Simulation summary

We ran M06-SX on HfO2 [Pa-3] (on the lattice of PtO2) and found that its strong-absorption onset (α = 10 μm⁻¹) is 7.525 eV, its reflectance at 589 nm is 12.13 %, its real part of the complex refractive index at 589 nm is 2.069, its k (589 nm) is 0.000, its real part of the complex refractive index at 193 nm is 2.459 and its k (193 nm) is 0.000. Experimentally, unstrained HfO2 (phase not stated) has a refractive index of 2.08 (at 600 nm, 298 K).
We ran rMGGAC on trigonal FeKO6I [No. 149] (pressure: 5 GPa) and found that its strong-absorption onset (α = 10 μm⁻¹) is 2.748 eV, its reflectance at 589 nm is 15.06 %, its real part of the complex refractive index at 589 nm is 2.268, its k (589 nm) is 0.000, its real part of the complex refractive index at 193 nm is 1.439 and its k (193 nm) is 0.901.
We ran CAM-B3LYP on Fr2TeCl6 [Fm-3m] (+2.4% biaxial strain in the (110) plane, other dimensions held) and found that its strong-absorption onset (α = 10 μm⁻¹) is 6.365 eV, its reflectance at 589 nm is 7.261 %, its real part of the complex refractive index at 589 nm is 1.738, its k (589 nm) is 0.000, its real part of the complex refractive index at 193 nm is 2.667 and its k (193 nm) is 0.243.
We ran DFT-LDA on trigonal Se (shear strain of +4.5% between the [11-20] and [0001] directions) (remark: doubtful: the result may owe much to the strain of another method's geometry) and found that its strong-absorption onset (α = 10 μm⁻¹) is 1.663 eV.
We ran HSE06 hybrid DFT on cubic SiC2N4 [No. 224] ((111)-plane biaxial strain: +1.2%) and found that its strong-absorption onset (α = 10 μm⁻¹) is 5.769 eV, its reflectance at 589 nm is 5.391 %, its real part of the complex refractive index at 589 nm is 1.605, its k (589 nm) is 0.000, its real part of the complex refractive index at 193 nm is 2.386 and its k (193 nm) is 1.280.
When NiAs-type BaO [P63/mmc] (-0.8% biaxial strain in the (11-20) plane) is calculated with HSE06 hybrid DFT, the strong-absorption onset (α = 10 μm⁻¹) is 5.138 eV, the reflectance at 589 nm is 10.89 %, the real part of the complex refractive index at 589 nm is 1.985, the k (589 nm) is 0.000, the real part of the complex refractive index at 193 nm is 2.386 and the k (193 nm) is 0.836. Measurements on unstrained BaO (rock-salt, Fm-3m) find a refractive index of 1.98 (at 589 nm).
When orthorhombic CdB2O4 [No. 66] is calculated with HSE06 hybrid DFT, the strong-absorption onset (α = 10 μm⁻¹) is 6.387 eV, the reflectance at 589 nm is 7.009 %, the real part of the complex refractive index at 589 nm is 1.720, the k (589 nm) is 0.000, the real part of the complex refractive index at 193 nm is 1.917 and the k (193 nm) is 0.155.
We ran DFT (PBEsol) on AgYF4 [P4/mmm] (on the lattice of AgSbF4) and found that its strong-absorption onset (α = 10 μm⁻¹) is 5.532 eV, its reflectance at 589 nm is 6.260 %, its real part of the complex refractive index at 589 nm is 1.667, its k (589 nm) is 0.000, its real part of the complex refractive index at 193 nm is 1.880 and its k (193 nm) is 0.281.
When PbNb2O6 [Pmma] is calculated with r2SCAN meta-GGA, the strong-absorption onset (α = 10 μm⁻¹) is 3.256 eV, the reflectance at 589 nm is 19.98 %, the real part of the complex refractive index at 589 nm is 2.616, the k (589 nm) is 0.000, the real part of the complex refractive index at 193 nm is 1.496 and the k (193 nm) is 1.415. When PbNb2O6 (changbaiite, R3m) is measured, the refractive index is 2.485 (at 589 nm, in the basal plane).
When orthorhombic PbSrPI [No. 25] is calculated with HISS, the strong-absorption onset (α = 10 μm⁻¹) is 2.178 eV, the reflectance at 589 nm is 27.93 %, the real part of the complex refractive index at 589 nm is 3.216, the k (589 nm) is 0.275, the real part of the complex refractive index at 193 nm is 1.360 and the k (193 nm) is 1.436.
When orthorhombic FeLu3O6 [No. 36] is calculated with DFT (PBEsol), the strong-absorption onset (α = 10 μm⁻¹) is 2.815 eV, the reflectance at 589 nm is 20.49 %, the real part of the complex refractive index at 589 nm is 2.649, the k (589 nm) is 0.104, the real part of the complex refractive index at 193 nm is 2.272 and the k (193 nm) is 0.858.
We ran MGGAC on Rb2MgIBr3 [Immm] (at 1.5 GPa) and found that its strong-absorption onset (α = 10 μm⁻¹) is 6.519 eV, its reflectance at 589 nm is 6.857 %, its real part of the complex refractive index at 589 nm is 1.710, its k (589 nm) is 0.000, its real part of the complex refractive index at 193 nm is 2.179 and its k (193 nm) is 0.133.
When La2LuAlO6 [I4/m] is calculated with DFT (PBEsol), the strong-absorption onset (α = 10 μm⁻¹) is 4.334 eV, the reflectance at 589 nm is 16.13 %, the real part of the complex refractive index at 589 nm is 2.342, the k (589 nm) is 0.000, the real part of the complex refractive index at 193 nm is 2.688 and the k (193 nm) is 1.257.
We ran TASK on monoclinic Al2GaIn3As6 [No. 8] ((001)-plane biaxial strain: +2.4%) and found that its strong-absorption onset (α = 10 μm⁻¹) is 2.447 eV, its reflectance at 589 nm is 29.11 %, its real part of the complex refractive index at 589 nm is 3.328, its k (589 nm) is 0.223, its real part of the complex refractive index at 193 nm is 1.966 and its k (193 nm) is 2.357.
When rhombohedral Cu3KRb2Sb2 [No. 166] is calculated with HSE06 hybrid DFT, the strong-absorption onset (α = 10 μm⁻¹) is 2.596 eV, the reflectance at 589 nm is 25.57 %, the real part of the complex refractive index at 589 nm is 3.046, the k (589 nm) is 0.030, the real part of the complex refractive index at 193 nm is 1.136 and the k (193 nm) is 1.359.
When CuAu-ordered InCuS2 ((001)-plane biaxial strain: +1.6%) is calculated with evGW0@r²SCAN, the strong-absorption onset (α = 10 μm⁻¹) is 1.995 eV, the reflectance at 589 nm is 25.99 %, the real part of the complex refractive index at 589 nm is 2.947, the k (589 nm) is 0.590, the real part of the complex refractive index at 193 nm is 2.295 and the k (193 nm) is 1.905. In the lab, unstrained InCuS2 (chalcopyrite, I-42d) shows a refractive index of 2.6.